Calculated properties

- P6/mmm ScB2(10-11) on P63/mmc WB2(0001): r2SCAN+rVV10 work of separation 4.07 J/m², shortest distance across 2.13 Å, contact potential -1.09 eV
- Fm-3m BaSe(100) on P-3m1 BaMg2Sb2(10-11), fit 2: r2SCAN+rVV10 with HSE06 band edges valence offset (film less substrate) -1.56 eV, conduction offset (film less substrate) -0.0616 eV
- ErAl3 (Pm-3m): DFT-r2SCAN energy of formation -0.5 eV/atom
- rhombohedral zinc metagermanate (0001) with a trigonal magnesium iodide (0001) overlayer: r2SCAN+rVV10 work of separation 0.329 J/m², shortest distance across 3.07 Å, interface dipole -0.540 eV
- cubic cadmium fluoride (111) with a cubic nickel(111) overlayer: r2SCAN+rVV10 (remark: this method failed a lab check: work of separation) work of separation 1.01 J/m²
- tetragonal silver aluminum telluride (101) with a rhombohedral indium fluoride (01-12) overlayer: r2SCAN+rVV10 work of separation 0.989 J/m², shortest distance across 1.74 Å, interface dipole -0.751 eV
- R-3m RbTmS2(10-14) on F-43m AlSb(110): r2SCAN+rVV10 work of separation 0.498 J/m², shortest distance across 2.35 Å, interface dipole -1.53 eV
- Gd4Cu2O (I4/mmm): DFT-r2SCAN (remark: the magnetic order is undecided) largest atomic moment 7.10 μB, magnetisation 0.00 T, size of the spin polarisation at Fermi level 0.00 %, lead of parallel spins over the best other order -2 meV per magnetic atom
- In0.8125Ga0.1875As/AlSb on InAs(001): HSE06+SOC electron barrier from the first layer into the second 1.32 eV, hole barrier from the first layer into the second -0.167 eV, calculated first layer's gap 0.262 eV, calculated second layer's gap 1.42 eV
- Hf(0001) on YF3(010) (β-YF3 structure): r2SCAN+rVV10 with HSE06 band edges electron barrier 2.94 eV
- YIrZn (20-21) surface (P-62m): DFT-r2SCAN surface energy 1.4 J/m2
- interface between a-SiO0.8N0.8 and 4H-SiC: dielectric-dependent PBE0 (remark: a learned potential made the glass) calculated insulator gap 6.43 eV
- cubic magnesium oxide (100) on cubic barium sulfide (100): r2SCAN+rVV10 with HSE06 band edges valence offset (film less substrate) -1.24 eV, conduction offset (film less substrate) 2.39 eV
- film of orthorhombic diniobium carbide (100) on rhombohedral barium hexafluorostannate (11-20), fit 2: r2SCAN+rVV10 with HSE06 band edges (remark: this method failed a lab check: a barrier's change between two metals on one substrate) electron barrier 0.796 eV, hole barrier 6.95 eV
- cubic calcium oxide (100) with a tetragonal diplatinum silicide (101) overlayer: r2SCAN+rVV10 shortest distance across 2.24 Å, interface dipole 2.12 eV
- PdCoO2 on germanium(111): r2SCAN with HSE06 band edges (remark: this method failed a lab check: a barrier's change between two nitrides or other such compounds on Si or Ge) electron barrier 0.650 eV, hole barrier 0.00253 eV